With DFT-r2SCAN, we obtain for orthorhombic Ca3Al5 (Cmcm) a L* of 81, a CIELAB a* of 0.00, a CIELAB b* of -1 and a C*ab of 1.
Calculations on trigonal Pt2Bi3Te (P-3m1) with r²SCAN+rVV10 yield a L* of 83, a CIELAB a* of 4, a CIELAB b* of 1 and a C*ab of 4.
Calculations on orthorhombic Hf4AuGa3 (Pmm2) with DFT-r2SCAN yield a L* of 73, a CIELAB a* of 3, a CIELAB b* of 9 and a C*ab of 10.
With r²SCAN+rVV10, we obtain for Ta2S8I (I422) a L* of 62, a CIELAB a* of -4, a CIELAB b* of -7 and a C*ab of 8.
Calculations on cubic MgNi4Cu (F-43m) with DFT-r2SCAN yield a L* of 81, a CIELAB a* of 4, a CIELAB b* of 3 and a C*ab of 5.
Calculations on Zr10GaSb6 (P-31m) with DFT-r2SCAN yield a L* of 75, a CIELAB a* of 2, a CIELAB b* of 4 and a C*ab of 5.
With DFT-r2SCAN, we obtain for Au5Zn7 (C2/m) a L* of 88, a CIELAB a* of 2, a CIELAB b* of 3 and a C*ab of 4.
With DFT-r2SCAN, we obtain for tetragonal SrPt2In7 (I4/mmm) a L* of 84, a CIELAB a* of 1, a CIELAB b* of -2 and a C*ab of 2.